Calculated properties

formula; space group; system; theory; result
monoclinic S4Se2Sn3; C2/m; isolated sheet, 2 monolayers; r2SCAN+D3(BJ); calculated smallest direct gap 1.178 eV
triclinic ordered InSb0.3P0.1As0.6; P1; -; PET-MAD-S 1.6 (machine-learned potential); "longitudinal speed of sound in a polycrystal 3.888 km/s; transverse speed of sound in a polycrystal 2.067 km/s; elastic Debye temperature 221.5 K"
monoclinic HfS2Te; P2_1/m; isolated sheet, 1-layer; vdW-DF-cx; work function 4.70 eV
orthorhombic Fe2Ni (1 1 0) surface; Cmme; thickness t = 5.8 Å; DFT (PBEsol); "mean distance to the nearest neighbour 2.352 Å; shortest distance between two atoms 2.305 Å"